Simulation summary

[r2SCAN] V2WB2P2 in P63/mmc: volume per atom = 11.1 Å3/atom
[r2SCAN] BiNiRh in Pnma: volume per atom = 16.5 Å3/atom
[r2SCAN] NaOs2P2 in I4/mmm: net magnetization = 0.00 μ_B/atom
[HSE06] ClO4Y3 in Cmcm: computed minimum direct energy gap = 5.75 eV, theoretical density = 4.50 g cm⁻³, decomposition energy (negative if stable) = 11 meV/atom